Calculated properties

InBN<sub>2</sub> (space group P-6m2, No. 187); PET-OMat-S (machine-learned potential) (remark: doubtful: it includes the strain energy of another functional's geometry); formation energy: 1.13 eV atom⁻¹
MgGeSe<sub>2</sub> (space group P-6m2, No. 187); rVV10; formation energy: -0.52 eV atom⁻¹
PdNiSi<sub>4</sub> (space group R-3m, No. 166); PBE (remark: doubtful: it includes the strain energy of another functional's geometry); formation energy: -0.22 eV atom⁻¹
BiSbO3 (space group R-3); MACE-MPA-0 (machine-learned potential); formation energy: -1.36 eV atom⁻¹
W<sub>2</sub>S<sub>3</sub>Se (space group P3m1, No. 156); LDA (remark: doubtful: it includes the strain energy of another functional's geometry); formation energy: -0.91 eV atom⁻¹
PbSn4S5 (space group I4/mmm); PBEsol; formation energy: -0.49 eV atom⁻¹
Cd2In3ScO8 (space group R-3m); PW91 (remark: doubtful: it includes the strain energy of another functional's geometry); formation energy: -1.81 eV atom⁻¹
LiBiH<sub>6</sub> (space group R-3, No. 148); PBEsol; formation energy: 0.44 eV atom⁻¹
Cs<sub>4</sub>RuPtF<sub>12</sub> (space group P-3m1, No. 164); SevenNet-l3i5 (machine-learned potential); formation energy: -2.31 eV atom⁻¹
Bi<sub>3</sub>Ge (space group Cm, No. 8); AM05; formation energy: 0.11 eV atom⁻¹
Hg2SnS3 (space group P-3m1); r²SCAN; formation energy: -0.23 eV atom⁻¹
Co<sub>5</sub>Pt<sub>3</sub>Ni<sub>2</sub> (space group P4/mmm, No. 123); PET-OMat-S (machine-learned potential); formation energy: -0.02 eV atom⁻¹
SnGeSiN<sub>4</sub> (space group Cm, No. 8); PBE+D3(BJ) (remark: doubtful: it includes the strain energy of another functional's geometry); formation energy: -0.16 eV atom⁻¹
Nb<sub>4</sub>CrN<sub>5</sub> (space group R-3m, No. 166); PET-OMat-S (machine-learned potential); formation energy: -0.81 eV atom⁻¹
Hf<sub>3</sub>Ti<sub>5</sub>N<sub>8</sub> (space group Pmmm, No. 47); r²SCAN (remark: doubtful: it includes the strain energy of another functional's geometry); formation energy: -1.95 eV atom⁻¹
AgSn (space group Pm-3m, No. 221); r²SCAN; formation energy: 0.21 eV atom⁻¹
GaAl<sub>4</sub>Sb<sub>5</sub> (space group Cm, No. 8); r²SCAN (remark: doubtful: it includes the strain energy of another functional's geometry); formation energy: -0.25 eV atom⁻¹
HfWN2 (space group P-6m2); PBEsol; formation energy: -0.96 eV atom⁻¹
Ta<sub>2</sub>VC<sub>2</sub> (space group R-3m, No. 166); PBEsol; formation energy: -0.60 eV atom⁻¹
Ga<sub>2</sub>Al<sub>5</sub>As<sub>7</sub> (space group C2, No. 5), C2-ordered, unlike-pair fraction 52%; PBEsol; formation energy: -0.39 eV atom⁻¹
Mg4NSbBr2 (space group I-4m2); PET-OMAD-S (machine-learned potential); formation energy: -0.73 eV atom⁻¹
MgCu (space group P4mm, No. 99); vdW-DF2; formation energy: -0.13 eV atom⁻¹
Hf<sub>2</sub>CrN<sub>3</sub> (space group C2/m, No. 12), ordered variant in C2/m; PBEsol; formation energy: -1.47 eV atom⁻¹
AgGaSSe (space group Pc), P1 order with 50% unlike pairs; RPBE; formation energy: -0.47 eV atom⁻¹
Sn2GeC (space group P3m1); MS2 (remark: doubtful: it includes the strain energy of another functional's geometry); formation energy: 0.67 eV atom⁻¹
La<sub>4</sub>V<sub>6</sub>O<sub>19</sub> (space group C2, No. 5); PBE+U; formation energy: -2.98 eV atom⁻¹
orthorhombic CaH<sub>2</sub>; PW91 (remark: doubtful: it includes the strain energy of another functional's geometry); formation energy: -0.59 eV atom⁻¹ [lab value: formation enthalpy = -186.2 kJ/mol, or -0.6433 eV/atom (298 K)]
Mn2Pd3Ni3 (space group P4mm); LDA (remark: doubtful: it includes the strain energy of another functional's geometry); formation energy: 0.00 eV atom⁻¹
TaMnIrAl (space group F-43m, No. 216); RPBE; formation energy: -0.61 eV atom⁻¹
WMoSi<sub>4</sub> (space group C2/m, No. 12); LDA; formation energy: -0.50 eV atom⁻¹
ErS (space group P6<sub>3</sub>/mmc, No. 194); PET-OMat-S (machine-learned potential); formation energy: -1.85 eV atom⁻¹
CaCu5-type SrPt<sub>5</sub>; AM05 (remark: doubtful: it includes the strain energy of another functional's geometry); formation energy: -0.48 eV atom⁻¹